Be replacing Ga paired with the Li interstitial (Be_Ga–Li_i) in GaAs was studied in DFT-HSE06 (remark: shallow levels aren't counted), where its equilibrium charge state over the whole gap equals 0 e.